DFT results

With LDA, we obtain for a selenium substitutional on sulfur (site 4 of 4) in ZnPbS2 (P3m1) (on 1 of 16 sublattice sites) a calculated gap between filled and empty levels of 0.183 eV.

Calculations on a magnesium substitutional on cobalt in olivine-type cobalt(III) phosphate (on 1 of 8 sublattice sites) with BEEF-vdW (remark: not the ground state; doubtful: the moment doesn't fit the electron count, so bands are partly filled on this k-mesh) yield a calculated gap between filled and empty levels of 0.000 eV.

With r²SCAN+rVV10, we obtain for a neutral vacancy on the selenium sublattice in Pd2SeS3 (Pc) (supercell of 24 atoms) a calculated gap between filled and empty levels of 0.073 eV.

With WC, we obtain for a sulfur substitutional on selenium (next to 1 Cd and 3 Hg) in ZnHg3Cd2Se6 (P3m1) (on 1 of 24 sublattice sites) a calculated gap between filled and empty levels of 0.000 eV.

With PBEsol, we obtain for a neutral vacancy on the oxygen sublattice (site 3 of 3) in Fe2K2Rb4O5 (Cm) (supercell of 26 atoms) a calculated gap between filled and empty levels of 0.118 eV.

With HSE06, we obtain for a tungsten substitutional on copper in stannite-type SnHgCu2Te4 (on 1 of 8 sublattice sites) a calculated gap between filled and empty levels of 0.000 eV.

Calculations on Cr substituting for Sn in orthorhombic SrSnO3 (Pnma) (1 in 8) with HSE06 yield a calculated gap between filled and empty levels of 2.696 eV, a net spin moment of the cell of 2 μB and a largest spin moment on one atom of 1.817 μB.

Calculations on VGa4O8 (C2/m) with HSE06 yield a calculated gap between filled and empty levels of 3.203 eV and a largest spin moment on one atom of 0.868 μB.

With optPBE-vdW, we obtain for a mercury substitutional on indium (site 3 of 3) in AlIn3As2Sb2 (Pm) (on 1 of 12 sublattice sites) a calculated gap between filled and empty levels of 0.000 eV.

Calculations on a lanthanum substitutional on plutonium in Al2Pu (Fd-3m) (on 1 of 16 sublattice sites) with r²SCAN+SOC (remark: doubtful: the moment doesn't fit the electron count, so bands are partly filled on this k-mesh) yield a calculated gap between filled and empty levels of 0.000 eV.

With HSE06, we obtain for a neutral vacancy on the antimony sublattice (site 5 of 5) in Al2Ga4AsSb5 (P1) (supercell of 36 atoms) a calculated gap between filled and empty levels of 0.000 eV.

With PBEsol, we obtain for SnPb2MgTe4 (P2/m) a calculated gap between filled and empty levels of 0.021 eV.

Calculations on a titanium substitutional on cadmium in wurtz-stannite CdCu2SiS4 (on 1 of 4 sublattice sites) with PBEsol yield a calculated gap between filled and empty levels of 0.000 eV.

Calculations on Ti substituting for Zr in ZrPdSi (Pnma) (1 in 8) with HSE06 yield a calculated gap between filled and empty levels of 0.000 eV.

Calculations on an iron substitutional on lithium in lithium oxide (Fm-3m) (on 1 of 32 sublattice sites) with sX-LDA yield a calculated gap between filled and empty levels of 1.135 eV, a net spin moment of the cell of 3 μB and a largest spin moment on one atom of 2.902 μB.

With rev-vdW-DF2, we obtain for Ga3In2As3Sb2 (Cm) a calculated gap between filled and empty levels of 0.000 eV.